formula  case  theory  remark  thermodynamic transition level ε(0/-1) relative to the 4H-SiC valence band maximum [eV]
N-decorated V_O near the interface of SiO2 on the polar faces of 4H-polytype SiC  0.9 Å into the amorphous SiO2 from interface 1, the Si face (0001) of 4H-SiC against SiO2  TASK  one site in one model; the same calculation in HSE06 missed its lab check  0.61